Relaxed structures from a DFT study of Sc on Ga's site at the threading edge (a-type) dislocation in GaN (P63mc)

They can include metastable forms and reference structures, such as a clean host or a free molecule. Learned potentials proposed many of the starting structures, and made any amorphous part.

The defect in the dipole's cell (Ga339N340Sc), relaxed in r2SCAN:
680
Lattice="27.1054 0 -0.0001 1.511 27.6512 -0.0001 0 0 10.3674" pbc="T T T"
Ga 19.522 1.546 0
Ga 16.185 1.613 0.001
Ga 22.866 1.605 0.002
Ga 12.815 1.777 0.001
Ga 26.255 1.764 0.001
Ga 2.562 1.948 0.001
Ga 9.423 1.958 0.001
Ga 17.883 4.288 -0.001
Ga 21.163 4.276 -0.001
Ga 4.124 4.743 0.001
Ga 7.866 4.761 0.002
Ga 19.523 7.01 -0.001
Ga 17.975 9.803 0.002
Ga 21.074 9.77 0.001
Ga 24.165 9.848 0.002
Ga 14.91 9.937 0.001
Ga 27.197 10.041 0.001
Ga 11.896 10.129 0.001
Ga 19.52 12.542 0.002
Ga 22.579 12.565 0.002
Ga 16.49 12.679 0.001
Ga 25.595 12.754 0.001
Ga 13.499 12.891 0
Ga 10.526 13.121 0
Ga 4.454 13.264 -0.001
Ga 7.515 13.285 -0.001
Ga 18.032 15.397 0.003
Ga 24.039 15.446 0.003
Ga 12.074 15.859 0.002
Ga 2.903 15.97 0.002
Ga 9.045 16.012 0.003
Ga 5.972 16.053 0.002
Ga 19.596 18.079 0.007
Ga 22.462 18.108 0.008
Ga 13.67 18.605 0.002
Ga 1.301 18.684 0.003
Ga 10.609 18.747 0.004
Ga 4.392 18.796 0.003
Ga 7.507 18.816 0.003
Ga 23.525 21.136 0.001
Ga 15.415 21.314 0.012
Ga 26.66 21.363 0.012
Ga 2.719 21.502 0.003
Ga 9.1 21.55 0.002
Ga 12.274 21.46 0.003
Ga 5.91 21.566 0.002
Ga 17.439 23.904 0.002
Ga 24.637 23.929 0.003
Ga 14.092 24.103 0.003
Ga 28.002 24.13 0.003
Ga 10.787 24.244 0.001
Ga 4.22 24.261 0.001
Ga 7.507 24.299 0.001
Ga 19.337 26.492 0.004
Ga 22.73 26.495 0.004
Ga 15.924 26.673 0.003
Ga 26.16 26.68 0.003
Ga 2.46 26.862 0.002
Ga 12.539 26.856 0.002
Ga 5.841 27.01 0
Ga 9.171 27.007 0
N 17.978 9.813 1.946
N 21.078 9.777 1.945
N 24.17 9.857 1.945
N 14.907 9.951 1.948
N 11.879 10.144 1.946
N 27.211 10.053 1.944
N 3.036 10.377 1.924
N 8.944 10.419 1.925
N 5.989 10.652 1.901
N 19.526 12.558 1.936
N 22.574 12.58 1.936
N 16.502 12.7 1.942
N 25.584 12.773 1.94
N 13.509 12.913 1.945
N 1.437 13.066 1.937
N 10.533 13.135 1.939
N 4.439 13.293 1.93
N 7.528 13.314 1.931
N 21.037 15.29 1.915
N 18.042 15.423 1.936
N 24.027 15.469 1.936
N 15.079 15.681 1.943
N 26.979 15.781 1.94
N 12.084 15.878 1.944
N 2.89 15.99 1.94
N 9.057 16.031 1.942
N 5.972 16.069 1.941
N 19.57 18.101 1.919
N 22.489 18.121 1.918
N 16.68 18.437 1.935
N 25.378 18.497 1.934
N 13.671 18.622 1.946
N 1.299 18.698 1.944
N 4.391 18.804 1.947
N 7.511 18.824 1.947
N 10.616 18.759 1.947
N 18.531 21.152 1.945
N 23.525 21.178 1.947
N 19.522 1.524 1.966
N 16.191 1.585 1.968
N 22.861 1.573 1.968
N 26.257 1.734 1.965
N 12.814 1.752 1.966
N 2.566 1.922 1.968
N 9.419 1.935 1.968
N 5.996 2.099 1.974
N 17.883 4.274 1.961
N 21.165 4.261 1.961
N 24.473 4.335 1.962
N 14.588 4.371 1.962
N 0.733 4.5 1.964
N 11.242 4.539 1.965
N 4.17 4.715 1.972
N 7.819 4.734 1.973
N 19.525 7.006 1.954
N 22.733 7.029 1.954
N 16.325 7.071 1.955
N 25.955 7.145 1.955
N 13.122 7.212 1.957
N 2.094 7.363 1.953
N 9.893 7.415 1.954
N 5.213 7.8 1.952
N 6.781 7.81 1.952
N 15.442 21.309 1.965
N 26.63 21.354 1.964
N 2.708 21.494 1.956
N 9.105 21.546 1.955
N 12.287 21.457 1.956
N 5.908 21.56 1.955
N 21.033 23.628 2.007
N 17.476 23.89 1.972
N 24.598 23.908 1.972
N 14.107 24.077 1.964
N 27.988 24.098 1.963
N 4.214 24.238 1.962
N 10.794 24.225 1.962
N 7.508 24.282 1.961
N 19.346 26.453 1.977
N 22.721 26.453 1.977
N 15.927 26.643 1.967
N 26.157 26.645 1.967
N 2.457 26.829 1.965
N 12.543 26.828 1.965
N 5.837 26.982 1.967
N 9.176 26.982 1.967
Ga 19.907 19.948 2.426
Ga 22.151 19.968 2.423
Ga 17.85 0.666 2.594
Ga 21.195 0.666 2.594
Ga 14.467 0.831 2.595
Ga 24.593 0.83 2.595
Ga 0.896 1.012 2.595
Ga 11.08 1.014 2.595
Ga 4.312 1.184 2.592
Ga 7.679 1.185 2.592
Ga 16.218 3.435 2.593
Ga 19.521 3.374 2.593
Ga 22.832 3.421 2.593
Ga 12.881 3.592 2.593
Ga 26.188 3.57 2.594
Ga 2.486 3.76 2.598
Ga 9.498 3.777 2.597
Ga 5.996 3.977 2.598
Ga 17.91 6.118 2.593
Ga 21.135 6.103 2.593
Ga 14.687 6.215 2.593
Ga 24.374 6.176 2.592
Ga 0.53 6.336 2.592
Ga 11.45 6.38 2.592
Ga 3.82 6.537 2.593
Ga 8.176 6.558 2.594
Ga 19.52 8.845 2.595
Ga 16.403 8.913 2.595
Ga 22.65 8.866 2.595
Ga 25.758 8.98 2.596
Ga 13.324 9.055 2.596
Ga 1.702 9.188 2.597
Ga 10.292 9.247 2.597
Ga 4.612 9.556 2.59
Ga 7.379 9.572 2.59
Ga 17.979 11.645 2.594
Ga 21.058 11.606 2.592
Ga 24.132 11.688 2.593
Ga 14.943 11.794 2.595
Ga 27.154 11.895 2.593
Ga 11.946 11.995 2.593
Ga 3.009 12.197 2.592
Ga 8.973 12.24 2.593
Ga 5.989 12.407 2.592
Ga 19.512 14.375 2.587
Ga 22.576 14.397 2.587
Ga 16.494 14.533 2.592
Ga 25.588 14.604 2.591
Ga 13.52 14.762 2.591
Ga 1.442 14.897 2.592
Ga 10.527 14.966 2.593
Ga 4.45 15.097 2.595
Ga 7.508 15.118 2.595
Ga 21.038 17.087 2.566
Ga 18.046 17.247 2.58
Ga 24.025 17.293 2.581
Ga 15.119 17.529 2.588
Ga 26.949 17.619 2.588
Ga 12.105 17.715 2.593
Ga 2.872 17.812 2.594
Ga 5.956 17.889 2.594
Ga 9.049 17.854 2.594
Ga 16.936 20.259 2.595
Ga 25.13 20.313 2.597
Ga 1.155 20.521 2.596
Ga 13.821 20.454 2.595
Ga 4.326 20.631 2.593
Ga 10.674 20.589 2.593
Ga 7.504 20.652 2.593
Ga 19.127 22.91 2.592
Ga 22.941 22.933 2.593
Ga 15.729 23.128 2.588
Ga 26.353 23.168 2.589
Ga 2.585 23.322 2.591
Ga 12.412 23.288 2.59
Ga 5.872 23.393 2.592
Ga 9.138 23.38 2.591
Ga 21.033 25.526 2.596
Ga 17.585 25.721 2.592
Ga 24.489 25.735 2.593
Ga 14.191 25.908 2.593
Ga 27.903 25.925 2.594
Ga 4.178 26.076 2.592
Ga 7.507 26.124 2.592
Ga 10.829 26.064 2.592
N 17.914 6.122 4.547
N 21.129 6.11 4.546
N 14.711 6.215 4.545
N 24.349 6.181 4.545
N 0.448 6.327 4.541
N 11.535 6.367 4.542
N 3.562 6.496 4.522
N 8.439 6.515 4.522
N 19.517 8.839 4.539
N 16.404 8.903 4.539
N 22.644 8.86 4.538
N 13.342 9.04 4.538
N 25.742 8.969 4.536
N 1.663 9.169 4.532
N 10.334 9.224 4.534
N 4.54 9.541 4.502
N 7.454 9.557 4.503
N 17.969 11.628 4.533
N 21.057 11.592 4.532
N 24.141 11.672 4.531
N 14.938 11.779 4.536
N 27.159 11.881 4.533
N 11.942 11.976 4.536
N 3.005 12.193 4.523
N 8.979 12.234 4.525
N 5.99 12.372 4.512
N 19.501 14.346 4.52
N 22.589 14.368 4.52
N 16.491 14.524 4.531
N 25.593 14.597 4.53
N 13.515 14.744 4.537
N 1.447 14.888 4.531
N 10.521 14.955 4.534
N 4.455 15.081 4.528
N 7.501 15.102 4.529
N 21.04 17.008 4.485
N 18.077 17.245 4.514
N 23.997 17.292 4.516
N 15.14 17.516 4.537
N 26.929 17.611 4.535
N 12.113 17.705 4.54
N 2.864 17.804 4.537
N 9.047 17.845 4.538
N 5.952 17.883 4.538
N 20.246 19.863 4.507
N 21.815 19.877 4.507
N 4.307 20.634 4.547
N 10.691 20.589 4.548
N 7.503 20.654 4.546
N 17.846 0.692 4.562
N 21.199 0.693 4.562
N 14.468 0.853 4.558
N 24.591 0.856 4.558
N 0.893 1.04 4.559
N 11.082 1.037 4.559
N 4.316 1.215 4.563
N 7.675 1.214 4.563
N 19.52 3.39 4.555
N 22.83 3.44 4.554
N 16.218 3.451 4.554
N 12.889 3.606 4.554
N 26.18 3.589 4.554
N 2.472 3.774 4.561
N 9.512 3.787 4.562
N 5.997 4.036 4.574
N 17.109 20.25 4.552
N 24.961 20.306 4.552
N 13.881 20.449 4.551
N 28.203 20.521 4.55
N 19.194 22.939 4.571
N 22.876 22.961 4.572
N 15.759 23.135 4.555
N 26.324 23.179 4.554
N 2.573 23.336 4.553
N 12.423 23.298 4.554
N 5.869 23.405 4.552
N 9.14 23.391 4.552
N 21.033 25.571 4.585
N 17.595 25.741 4.561
N 24.479 25.759 4.561
N 14.197 25.927 4.558
N 27.896 25.95 4.558
N 4.178 26.101 4.557
N 7.506 26.143 4.556
N 10.827 26.086 4.558
Ga 4.886 7.718 5.087
Ga 7.111 7.733 5.088
Ga 19.651 18.103 5.134
Ga 22.412 18.125 5.138
Ga 19.522 1.546 5.186
Ga 16.188 1.61 5.184
Ga 22.863 1.601 5.185
Ga 12.818 1.773 5.185
Ga 26.252 1.759 5.185
Ga 2.56 1.945 5.184
Ga 9.425 1.955 5.184
Ga 5.997 2.132 5.181
Ga 17.883 4.288 5.183
Ga 21.163 4.276 5.183
Ga 14.594 4.384 5.181
Ga 24.466 4.354 5.181
Ga 0.712 4.514 5.179
Ga 11.263 4.549 5.178
Ga 4.123 4.742 5.185
Ga 7.867 4.759 5.186
Ga 19.523 7.01 5.183
Ga 22.72 7.033 5.182
Ga 16.336 7.072 5.182
Ga 25.911 7.146 5.18
Ga 13.168 7.209 5.18
Ga 1.946 7.355 5.18
Ga 10.044 7.404 5.18
Ga 17.975 9.804 5.185
Ga 21.074 9.77 5.185
Ga 24.166 9.849 5.185
Ga 14.912 9.942 5.185
Ga 27.195 10.046 5.185
Ga 11.897 10.13 5.185
Ga 3.013 10.377 5.18
Ga 8.97 10.417 5.18
Ga 5.991 10.576 5.168
Ga 19.519 12.541 5.184
Ga 22.58 12.563 5.184
Ga 16.496 12.69 5.183
Ga 25.589 12.765 5.183
Ga 13.502 12.895 5.184
Ga 1.445 13.058 5.183
Ga 10.527 13.123 5.184
Ga 4.453 13.266 5.183
Ga 7.515 13.286 5.183
Ga 21.039 15.254 5.179
Ga 18.052 15.42 5.175
Ga 24.019 15.467 5.175
Ga 15.076 15.663 5.183
Ga 26.983 15.768 5.183
Ga 12.078 15.862 5.186
Ga 2.898 15.973 5.186
Ga 9.047 16.014 5.187
Ga 5.971 16.055 5.186
Ga 16.726 18.415 5.187
Ga 25.336 18.479 5.188
Ga 13.693 18.604 5.187
Ga 1.28 18.684 5.188
Ga 10.619 18.747 5.188
Ga 4.383 18.796 5.187
Ga 7.507 18.816 5.187
Ga 18.849 21.1 5.154
Ga 23.212 21.125 5.155
Ga 15.55 21.293 5.171
Ga 26.527 21.342 5.171
Ga 2.674 21.496 5.184
Ga 9.112 21.547 5.185
Ga 12.321 21.454 5.184
Ga 5.899 21.563 5.185
Ga 21.033 23.692 5.211
Ga 17.505 23.896 5.181
Ga 24.57 23.917 5.182
Ga 14.124 24.086 5.183
Ga 27.97 24.112 5.184
Ga 10.798 24.237 5.184
Ga 4.209 24.254 5.184
Ga 7.507 24.294 5.184
Ga 19.341 26.487 5.186
Ga 22.726 26.49 5.186
Ga 15.932 26.664 5.187
Ga 26.151 26.67 5.187
Ga 12.546 26.848 5.185
Ga 2.453 26.853 5.185
Ga 5.839 27.005 5.184
Ga 9.173 27.003 5.184
N 26.256 1.732 7.149
N 12.815 1.75 7.149
N 17.883 4.273 7.145
N 21.165 4.26 7.145
N 24.473 4.335 7.145
N 14.588 4.37 7.146
N 0.732 4.5 7.147
N 11.243 4.539 7.148
N 19.525 7.005 7.138
N 22.733 7.028 7.138
N 16.325 7.071 7.139
N 25.955 7.144 7.138
N 13.122 7.212 7.14
N 2.093 7.364 7.136
N 9.894 7.415 7.137
N 5.213 7.8 7.135
N 6.781 7.811 7.136
N 17.978 9.811 7.13
N 21.078 9.775 7.129
N 24.17 9.856 7.128
N 14.908 9.952 7.131
N 11.879 10.145 7.129
N 27.21 10.054 7.127
N 3.035 10.378 7.108
N 8.944 10.42 7.109
N 5.989 10.652 7.085
N 19.526 12.553 7.119
N 22.574 12.575 7.119
N 16.504 12.701 7.124
N 25.58 12.775 7.122
N 13.51 12.914 7.128
N 1.435 13.068 7.121
N 10.534 13.136 7.123
N 4.438 13.294 7.114
N 7.527 13.315 7.114
N 21.037 15.276 7.102
N 18.051 15.422 7.108
N 24.016 15.471 7.108
N 15.084 15.683 7.127
N 26.973 15.784 7.124
N 12.087 15.88 7.127
N 2.887 15.991 7.124
N 9.058 16.031 7.125
N 5.971 16.069 7.124
N 19.604 18.083 7.057
N 22.45 18.114 7.062
N 16.7 18.435 7.127
N 25.356 18.495 7.127
N 13.681 18.622 7.129
N 1.289 18.697 7.128
N 4.388 18.804 7.13
N 7.511 18.823 7.131
N 10.619 18.759 7.131
N 18.647 21.12 7.081
N 23.413 21.145 7.083
N 15.46 21.315 7.117
N 26.614 21.359 7.117
N 2.702 21.495 7.133
N 9.107 21.546 7.136
N 12.293 21.458 7.133
N 5.907 21.56 7.136
N 17.473 23.877 7.143
N 24.601 23.896 7.143
N 14.107 24.075 7.142
N 27.988 24.096 7.142
N 4.214 24.237 7.143
N 10.794 24.224 7.144
N 7.508 24.282 7.144
N 2.456 26.828 7.147
N 12.543 26.827 7.148
N 19.522 1.522 7.152
N 16.191 1.585 7.151
N 22.861 1.572 7.15
N 2.565 1.921 7.151
N 9.419 1.935 7.151
N 5.996 2.099 7.158
N 4.17 4.715 7.156
N 7.819 4.734 7.157
N 21.033 23.615 7.227
N 19.342 26.452 7.157
N 22.726 26.453 7.157
N 15.93 26.638 7.151
N 26.155 26.64 7.15
N 5.837 26.982 7.15
N 9.177 26.982 7.15
Ga 17.847 0.667 7.78
Ga 21.198 0.667 7.78
Ga 14.467 0.829 7.778
Ga 24.593 0.828 7.778
Ga 0.896 1.012 7.778
Ga 11.079 1.014 7.778
Ga 4.312 1.184 7.775
Ga 7.679 1.185 7.775
Ga 16.217 3.435 7.777
Ga 19.521 3.373 7.777
Ga 22.832 3.42 7.777
Ga 12.881 3.591 7.777
Ga 26.188 3.569 7.777
Ga 2.486 3.76 7.781
Ga 9.498 3.777 7.781
Ga 5.996 3.977 7.781
Ga 17.91 6.117 7.777
Ga 21.135 6.102 7.777
Ga 14.687 6.215 7.776
Ga 24.374 6.176 7.776
Ga 0.53 6.335 7.775
Ga 11.45 6.38 7.775
Ga 3.819 6.537 7.776
Ga 8.176 6.559 7.777
Ga 19.52 8.843 7.778
Ga 16.402 8.912 7.779
Ga 22.65 8.865 7.778
Ga 25.758 8.98 7.78
Ga 13.324 9.055 7.78
Ga 1.701 9.188 7.78
Ga 10.292 9.248 7.781
Ga 4.612 9.556 7.774
Ga 7.379 9.572 7.774
Ga 17.978 11.642 7.778
Ga 21.058 11.602 7.777
Ga 24.133 11.686 7.778
Ga 14.945 11.795 7.778
Ga 27.153 11.896 7.776
Ga 11.946 11.996 7.777
Ga 3.008 12.198 7.776
Ga 8.974 12.24 7.776
Ga 5.989 12.407 7.776
Ga 19.509 14.363 7.776
Ga 22.578 14.386 7.776
Ga 16.496 14.532 7.775
Ga 25.584 14.605 7.775
Ga 13.522 14.762 7.776
Ga 1.44 14.898 7.776
Ga 10.529 14.967 7.777
Ga 4.448 15.098 7.778
Ga 7.508 15.118 7.778
Ga 21.036 17.05 7.773
Ga 18.048 17.223 7.779
Ga 24.019 17.271 7.781
Ga 15.121 17.527 7.779
Ga 26.945 17.617 7.78
Ga 12.108 17.716 7.777
Ga 2.868 17.813 7.778
Ga 5.955 17.889 7.778
Ga 9.05 17.854 7.778
Ga 16.906 20.267 7.78
Ga 25.158 20.322 7.779
Ga 1.153 20.523 7.771
Ga 13.823 20.456 7.771
Ga 4.324 20.631 7.773
Ga 10.675 20.59 7.773
Ga 7.504 20.652 7.774
Ga 19.079 22.894 7.789
Ga 22.99 22.918 7.789
Ga 15.716 23.131 7.775
Ga 26.366 23.171 7.775
Ga 2.588 23.322 7.773
Ga 12.409 23.288 7.773
Ga 5.873 23.392 7.774
Ga 9.137 23.38 7.774
Ga 21.033 25.555 7.778
Ga 17.585 25.715 7.778
Ga 24.49 25.73 7.778
Ga 14.19 25.908 7.776
Ga 27.904 25.925 7.776
Ga 4.178 26.076 7.775
Ga 7.507 26.123 7.775
Ga 10.828 26.064 7.775
Ga 19.623 19.754 7.896
Ga 22.435 19.784 7.905
N 17.839 0.698 9.747
N 21.206 0.7 9.746
N 14.464 0.86 9.741
N 24.595 0.864 9.741
N 0.897 1.046 9.742
N 11.078 1.043 9.742
N 4.317 1.219 9.746
N 7.673 1.218 9.746
N 19.52 3.39 9.738
N 22.831 3.443 9.738
N 16.217 3.454 9.738
N 12.888 3.609 9.738
N 26.181 3.592 9.737
N 2.474 3.777 9.745
N 9.511 3.79 9.745
N 17.914 6.122 9.73
N 21.129 6.11 9.73
N 14.711 6.216 9.729
N 24.349 6.182 9.728
N 0.449 6.328 9.725
N 11.534 6.367 9.726
N 3.563 6.496 9.705
N 8.439 6.516 9.706
N 19.517 8.838 9.723
N 16.404 8.902 9.723
N 22.644 8.86 9.722
N 13.34 9.038 9.721
N 25.742 8.968 9.72
N 1.665 9.167 9.715
N 10.333 9.223 9.717
N 4.541 9.54 9.685
N 7.454 9.556 9.686
N 17.97 11.627 9.717
N 21.057 11.591 9.715
N 24.14 11.671 9.716
N 14.933 11.771 9.719
N 27.164 11.873 9.716
N 11.94 11.973 9.72
N 3.007 12.19 9.707
N 8.979 12.232 9.708
N 5.991 12.37 9.696
N 19.5 14.349 9.706
N 22.589 14.371 9.706
N 16.475 14.503 9.712
N 25.608 14.577 9.711
N 13.506 14.737 9.72
N 1.455 14.882 9.714
N 10.518 14.952 9.717
N 4.459 15.078 9.712
N 7.501 15.099 9.712
N 21.039 17.043 9.681
N 18.03 17.194 9.7
N 24.041 17.243 9.701
N 15.107 17.502 9.72
N 26.961 17.597 9.718
N 12.096 17.7 9.722
N 2.879 17.799 9.72
N 9.041 17.842 9.721
N 5.956 17.88 9.72
N 19.64 19.795 9.679
N 22.421 19.831 9.69
N 16.856 20.26 9.721
N 25.213 20.319 9.72
N 1.182 20.522 9.724
N 13.794 20.45 9.725
N 4.333 20.632 9.727
N 10.662 20.588 9.727
N 7.502 20.653 9.728
N 19.006 22.896 9.737
N 23.065 22.927 9.737
N 15.694 23.149 9.741
N 26.389 23.194 9.741
N 2.595 23.343 9.737
N 12.4 23.304 9.737
N 5.874 23.408 9.735
N 9.134 23.393 9.735
N 17.579 25.749 9.745
N 24.496 25.77 9.744
N 14.185 25.94 9.74
N 27.908 25.963 9.74
N 4.183 26.107 9.74
N 7.506 26.147 9.739
N 10.822 26.092 9.741
N 5.997 4.038 9.757
N 21.034 25.61 9.751
Ga 4.886 7.717 10.27
Ga 7.112 7.733 10.271
Sc 21.034 23.564 10.275
Ga 5.996 2.134 10.365
Ga 14.593 4.386 10.365
Ga 24.467 4.355 10.365
Ga 0.713 4.515 10.362
Ga 11.262 4.55 10.362
Ga 22.719 7.033 10.366
Ga 16.336 7.072 10.366
Ga 25.911 7.146 10.364
Ga 13.168 7.208 10.363
Ga 1.947 7.354 10.364
Ga 10.043 7.404 10.364
Ga 3.014 10.375 10.363
Ga 8.969 10.416 10.363
Ga 5.991 10.575 10.352
Ga 1.447 13.054 10.366
Ga 21.039 15.27 10.363
Ga 15.068 15.656 10.366
Ga 26.991 15.761 10.366
Ga 16.691 18.412 10.357
Ga 25.368 18.476 10.357
Ga 18.541 21.103 10.365
